Simulation summary

- orthorhombic lithium iron nitride (Ibam, no. 72): DFT (PBE) volume 9.1 Å³ per atom
- tetragonal AlTlTe2 (I4/mcm, no. 140): HSEsol volume 30.1 Å³ per atom